r²SCAN+D3(BJ) gives Hf$_{2}$NbSnS$_{8}$ in P2/m (+1% uniaxial deformation along [001]) a longest distance from Nb to its first shell of neighbours of 2.495 Å and a mean transverse strain of -0.184 %.